First-principles data

- rhodium interstitial in amorphous TeO$_{2}$, charge state q = +3, lowest-energy site per supercell, averaged over supercells: r2SCAN (remark: this method missed its lab check; a learned potential made the glass) distance from Rh to its nearest atom 1.98 Å